First-principles data

Crystal & Symmetry & System & Theory & Remark & Result \\
\hline
BiOBr(001) on LaSF(001), fit 3 & - & - & r2SCAN+rVV10 with HSE06 band edges & - & valence offset (film less substrate) -1.08 eV; conduction offset (film less substrate) -0.636 eV \\
P63/m Ti3Se4(10-10) on P63mc AlN(11-20) & - & - & r2SCAN+rVV10 with HSE06 band edges & this method failed a lab check: a barrier's change between two metals on one substrate & electron barrier 2.53 eV; hole barrier 3.11 eV \\
MgH$_{2}$(110) on LaCuO$_{2}$(01$\bar{1}$2) & - & - & r2SCAN+rVV10 with HSE06 band edges & - & valence offset (film less substrate) -0.566 eV; conduction offset (film less substrate) 0.497 eV \\
Xe(110) on ZnGa$_{2}$O$_{4}$(110) & - & - & r2SCAN+rVV10 with HSE06 band edges & - & valence offset (film less substrate) -0.0465 eV; conduction offset (film less substrate) 2.50 eV \\
film of Ba$_{2}$La$_{2}$O$_{5}$ on 4H-SiC & - & - & r2SCAN with hybrid band edges & a learned potential made the glass; this method failed a lab check: barrier for electrons & electron barrier -0.330 eV \\
RuTe$_{2}$(100) covered by MgO(100) & - & - & r2SCAN+rVV10 & - & work of separation 0.377 J/m²; shortest distance across 3.10 Å; interface dipole -0.201 eV \\
Fm-3m Au(110) on P-62m SrP(10-10) & - & - & r2SCAN+rVV10 & - & shortest distance across 2.37 Å; interface dipole 2.11 eV \\
Cmcm TiSi2(010) on R-3m B(10-11) & - & - & r2SCAN+rVV10 & this method failed a lab check: work of separation & work of separation 3.57 J/m² \\
interface of Al$_{0.625}$Ga$_{0.375}$N with Al$_{0.75}$Ga$_{0.25}$N grown on AlN(0001) & - & - & HSE06+SOC & - & electron barrier from the first layer into the second 0.196 eV; calculated first layer's gap 4.69 eV; calculated second layer's gap 5.04 eV \\
Pnma YF3(111) on Immm RbO(011) & - & - & r2SCAN+rVV10 & - & work of separation 0.719 J/m²; shortest distance across 2.13 Å; interface dipole 1.89 eV \\
P63mc BeO(11-20) on P-3m1 HfS2(0001) & - & - & r2SCAN+rVV10 & - & work of separation 0.314 J/m²; shortest distance across 2.92 Å; interface dipole 0.134 eV \\
bilayer with SiH on top of SnSe$_{2}$ & - & - & r2SCAN+rVV10 with HSE06 band edges & unreliable, as it has next to no gap & electron barrier from the lower sheet into the upper 2.34 eV \\
amorphous GaLaO3 on GaN & - & - & r²SCAN & a learned potential made the glass & insulator density 5.61 g/cm³; insulator's optical permittivity 3.74 \\
orthorhombic Ag2BaSnSe4(001)/orthorhombic ScAlN2(110) [wurtzite (10-10)] junction & - & - & r2SCAN+rVV10 & - & work of separation 0.824 J/m²; shortest distance across 2.14 Å; interface dipole 1.21 eV \\
BaCu$_{2}$O$_{2}$(112) covered by Na$_{2}$O(111) & - & - & r2SCAN+rVV10 & - & work of separation 0.572 J/m²; shortest distance across 2.06 Å; interface dipole -1.77 eV \\
MoSe$_{2}$(0001) covered by FeRh(110) & - & - & r2SCAN+rVV10 & - & shortest distance across 2.50 Å; interface dipole 0.364 eV \\
CaS(100) covered by Rh(100) & - & - & r2SCAN+rVV10 & this method failed a lab check: work of separation & work of separation 1.59 J/m² \\
rhombohedral Al$_{2}$O$_{3}$(01$\bar{1}$2) covered by Li$_{2}$ZrF$_{6}$(10$\bar{1}$0) & - & - & r2SCAN+rVV10 & - & work of separation 1.44 J/m²; shortest distance across 1.93 Å; interface dipole -1.52 eV \\
hexagonal GaN(0001)A with a Nb$_{2}$GaC(0001) overlayer, fit 2 & - & - & r2SCAN+rVV10 with HSE06 band edges & this method failed a lab check: a barrier's change between two metals on one substrate & electron barrier 1.14 eV; hole barrier 2.05 eV \\
Ga$_{2}$AsP(001) [zincblende (100)] covered by PrMg$_{2}$(100) & - & - & r2SCAN+rVV10 & this method failed a lab check: work of separation & work of separation 2.08 J/m² \\
perovskite CaSnO$_{3}$(001) covered by Au(111), fit 2 & - & - & r2SCAN+rVV10 & - & shortest distance across 2.15 Å; interface dipole 0.478 eV \\
Fm-3m ZrN(100) on R-3m BaGeF6(10-10) & - & - & r2SCAN+rVV10 with HSE06 band edges & this method failed a lab check: a barrier's change between two metals on one substrate & electron barrier 1.57 eV; hole barrier 6.98 eV \\
Hf$_{3}$ZnN (hafnium zinc nitride) & No. 221 & (310) surface plane & r²SCAN & - & surface energy 2.0 J/m2 \\
ZnHf$_{5}$B$_{8}$ & R$\bar{3}$m, No. 166 & partner: Cu(111) & r2SCAN+rVV10 & - & work of adhesion to Cu(111) by r2SCAN+rVV10 4.33 J/m²; wetting ratio with Cu(111) by r2SCAN+rVV10 1.16 \\